Simulation summary

According to the bands' velocities (r2SCAN, with PBEsol's spin-orbit correction), Ti2MoPb (space group P4/mmm) has a plasma energy ħω_p calculated with r2SCAN, including any SOC shift of 3.10 eV.